Q: What does r²SCAN+rVV10 give for C₁₂H₁₄BrCuN₂ [P1̄]?
A: The band-gap shift per unit pressure is -26.8 meV/GPa, the theoretical hydrostatic deformation potential of the gap (dE_g/dlnV) is 0.31 eV, the theoretical hydrostatic deformation potential of the lowest direct gap (dE/d ln V) is 0.30 eV and the bulk modulus B is 11.4 GPa.